Simulation summary

Calculations on AgInSe2(110) on CdGeAs2(110) with HSE06 (remark: not checked against measurements) yield a VBM of the film relative to the substrate of -0.51 eV and a CBM of the film relative to the substrate of -0.08 eV.
Calculations on SrSiO3(10-1) on CaMg2N2(10-11) with r2SCAN+rVV10 with HSE06 band edges yield a VBM of the film relative to the substrate of -4.14 eV and a CBM of the film relative to the substrate of -0.99 eV.
Calculations on GaSb(110) on SrBi2O4(100) with r2SCAN+rVV10 with HSE06 band edges yield a VBM of the film relative to the substrate of 2.88 eV and a CBM of the film relative to the substrate of -0.04 eV.
With HSE06, we obtain for Ge(110) on AlGaAs2(100) [zincblende (110)], fit 3 (remark: this method missed its lab check) a VBM of the film relative to the substrate of 0.89 eV and a CBM of the film relative to the substrate of -0.16 eV.
With r2SCAN+rVV10 with HSE06 band edges, we obtain for RbH(100) on InGaO3(11-20) a VBM of the film relative to the substrate of 0.97 eV and a CBM of the film relative to the substrate of 1.58 eV.
Calculations on SnSb2Te4(0001) on La2GeI2(0001) with r2SCAN+rVV10 with HSE06 band edges yield a VBM of the film relative to the substrate of 0.27 eV and a CBM of the film relative to the substrate of -0.15 eV.
With r2SCAN+rVV10 with HSE06 band edges, we obtain for F-43m ZnS(110) on Cmcm CaPtO3(110) a VBM of the film relative to the substrate of -0.78 eV and a CBM of the film relative to the substrate of -0.49 eV.
Calculations on SrMnO3(111) on Sr3P2O8(0001) with r2SCAN+rVV10 with HSE06 band edges yield a VBM of the film relative to the substrate of 0.68 eV and a CBM of the film relative to the substrate of -4.91 eV.
With r2SCAN+rVV10 with HSE06 band edges, we obtain for Ba3As14(010) on In2O3(110) a VBM of the film relative to the substrate of 2.20 eV and a CBM of the film relative to the substrate of 1.36 eV.
Calculations on HfS2(0001) on Si2N2O(110) with r2SCAN+rVV10 with HSE06 band edges yield a VBM of the film relative to the substrate of 0.09 eV and a CBM of the film relative to the substrate of -4.71 eV.
With r2SCAN+rVV10 with dielectric-dependent hybrid r2SCAN band edges, we obtain for CuGaS2(110) on cubic ZnS(110) a VBM of the film relative to the substrate of 1.25 eV.
Calculations on Pm-3m LaAlO3(110) on P-1 CaGe2O5(10-1) with r2SCAN+rVV10 with HSE06 band edges yield a VBM of the film relative to the substrate of 0.87 eV and a CBM of the film relative to the substrate of 1.07 eV.